First-principles data

Formula; Space group; Functional; Largest single-site spin moment (m_max) [μ_B]
CsF₃V; Pm3̄m; LDA+U; 2.732